DFT results

Q: What does PET-OMAD, Reuss's bound at 300 K (on a structure that the potential relaxed and DFT didn't) give for L12 hafnium trialuminide (Pm-3m, #221)?
A: The Reuss bulk modulus at room temperature from a machine-learning interatomic potential is 87 GPa.